Computed values

InGaZnO4 in the amorphous state, H atom (of a hydroxyl; nearest O at 0.971 and 1.96 Å; its O has Ga at 2.02 Å (which has 5 O), Ga at 2.08 Å (4 O), Zn at 2.10 Å (5 O)) at an O vacancy holding two H (charge +2; as one H on metal and a hydroxyl; the missing O was bonded to 1 In and 2 Ga; nearest metals Ga at 1.9 Å, Ga at 2.1 Å, In at 2.3 Å, Zn at 2.9 Å and Zn at 3.1 Å) by LAK on r2SCAN geometries (remark: such values missed their lab check, which had only other elements; a learned potential made the glass; includes a lasting rearrangement of the glass) -> quadrupole coupling C_Q of ²H 0.276 MHz, field-gradient asymmetry η 0.04
pristine p(2×2)-reconstructed Si(100) with buckled dimers, Cl atom (bonded to Si of the surface) of reacted Si2Cl6 (split into Cl5Si2 (on Si) and Cl (on Si)), coverage 0.85 per nm² by r2SCAN ΔSCF on r2SCAN+rVV10 geometries (remark: not checked against measurements; other products may be lower) -> core-level Cl 2p3/2 binding-energy shift (relative to Cl bonded to Si in gaseous Si2Cl6) -2.43 eV, initial-state part of the Cl 2p3/2 shift (relative to Cl bonded to Si in gaseous Si2Cl6) -0.51 eV, final-state (screening) part of the Cl 2p3/2 shift (relative to Cl bonded to Si in gaseous Si2Cl6) -1.92 eV
GeO2 film on the Ge(111) substrate, mean line of the regular Ge atoms inside the amorphous GeO2 in a stack by r2SCAN ΔSCF on HSE06 geometries (remark: one small model of the interface; includes this model's interface dipole) -> difference of the Ge 2p binding energy from that of gaseous GeH4 (the solid's counted from the valence band maximum of Ge, and the gas's from the vacuum level) -5.22 eV
reaction TaH3(Cp)* → TaH2(Cp)* + H* on N-terminated ε-TaN(10-11) by harmonic transition-state theory on RPBE//rev-vdW-DF2 -> log10 of the forward rate constant in s⁻¹ (200 °C) 8.1, log10 of the forward rate constant in s⁻¹ (300 °C) 9.1, log10 of the forward rate constant in s⁻¹ (400 °C) 9.8, log10 of the backward rate constant in s⁻¹ (300 °C, per site at unit coverages) 4.1